Within DFT-HSE06, Mo substituting for Hf in monoclinic hafnium oxide [P2<sub>1</sub>/c, no. 14] is found to have a distance between Mo and its nearest neighbor O in the -1 charge state of 2.01 Å and an off-center displacement of Mo (charge state -1) of 0.22 Å. A Mo interstitial in zircon-type hafnium silicate was studied in DFT-r2SCAN, where its distance between Mo and its nearest neighbor O in the -2 charge state equals 2.15 Å and its distance between Mo and its nearest neighbor O in the -4 charge state equals 2.16 Å. Within DFT-r2SCAN, Mo substituting for Ga in corundum-type gallium oxide (remark: this charge state isn't settled) is found to have a distance between Mo and its nearest neighbor O in the +3 charge state of 1.82 Å, an off-center displacement of Mo (charge state +3) of 0.04 Å, a distance between Mo and its nearest neighbor O in the +2 charge state of 1.82 Å, an off-center displacement of Mo (charge state +2) of 0.06 Å, a distance between Mo and its nearest neighbor O in the +1 charge state of 1.97 Å and an off-center displacement of Mo (charge state +1) of 0.05 Å. Within DFT-r2SCAN, Mo substituting for Ge in rutile germanium dioxide [P4<sub>2</sub>/mnm, no. 136] is found to have a distance between Mo and its nearest neighbor O in the +2 charge state of 1.89 Å, an off-center displacement of Mo (charge state +2) of 0.00 Å, a distance between Mo and its nearest neighbor O in the +1 charge state of 1.93 Å, an off-center displacement of Mo (charge state +1) of 0.00 Å, a distance between Mo and its nearest neighbor O in the 0 charge state of 1.97 Å and an off-center displacement of Mo (charge state 0) of 0.00 Å. Within DD-RSH-CAM, Mo on Mg's site in MgAl2O4 spinel [Fd-3m] is found to have a distance between Mo and its nearest neighbor O in the +4 charge state of 1.73 Å, an off-center displacement of Mo (charge state +4) of 0.00 Å, a distance between Mo and its nearest neighbor O in the +3 charge state of 1.81 Å, an off-center displacement of Mo (charge state +3) of 0.01 Å, a distance between Mo and its nearest neighbor O in the +2 charge state of 1.89 Å and an off-center displacement of Mo (charge state +2) of 0.00 Å. Within DD-RSH-CAM, Mo substituting for Ti in ordered PbZr<sub>0.5</sub>Ti<sub>0.5</sub>O<sub>3</sub> [R3m, no. 160] is found to have a distance between Mo and its nearest neighbor O in the -1 charge state of 2.08 Å, an off-center displacement of Mo (charge state -1) of 0.12 Å, a distance between Mo and its nearest neighbor O in the -2 charge state of 2.07 Å and an off-center displacement of Mo (charge state -2) of 0.11 Å.